DFT results

r²SCAN+rVV10 predicts that one CO molecule in amorphous SiOCN with 11 at.% H (Si40O40N18C10H14 model) (at one cell's bottleneck, in a ring of 9 Si, 2 C, 4 N and 3 O atoms, centred 1.94 Å from the nearest atom of the undisturbed glass, closest contact C to H 2.32 Å) (remark: not checked against measurements; the glass is a bond-switching model; for the intact gas, which may also react with the glass) has a bottleneck energy of the easiest permeation path through the glass, relative to the permeant in vacuum of 0.97 eV, a diffusion barrier (highest point on the lowest-barrier path through the glass, relative to the lowest-energy site) of 1.35 eV and a permeation-barrier zero-point correction ΔE_ZPE of 0.05 eV. r²SCAN gives TiC(100) surface [Fm-3m, no. 225] (17.3 Å thick slab, relaxed (1×1) surface cell, cleaved between planes 2.16 Å apart, both surfaces terminated by Ti and C, topmost C atom) a vertical shift from the bulk lattice site (positive towards the vacuum) of 0.02 Å, a lateral displacement relative to the bulk-terminated position of 0.00 Å, a Bader effective charge Q of -1.72 e and a d_min(C-Ti) of 2.166 Å. ωB97M-V//ωB97X-D3(BJ) predicts that the reaction IrOCl(g) + e⁻ → IrO⁺(g) + Cl⁻(g) + e⁻ (remark: not checked against measurements) has a thermochemical threshold at 0 K of 9.77 eV. r²SCAN+rVV10 predicts that a substrate-free ZrO2 film 8 cation layers thick, cut parallel to the (-111) plane of the monoclinic P21/c crystal (clean slab) (remark: this method missed its lab check) has an interlayer relaxation between cation layers 1 and 2 relative to the bulk (numbered from the surface, averaged over both faces) of 0.5 %, an interlayer relaxation between cation layers 2 and 3 relative to the bulk (numbered from the surface, averaged over both faces) of 0.1 %, an interlayer relaxation between cation layers 3 and 4 relative to the bulk (numbered from the surface, averaged over both faces) of 0.2 % and an interlayer relaxation between cation layers 4 and 5 relative to the bulk (numbered from the surface, averaged over both faces) of 0.1 %.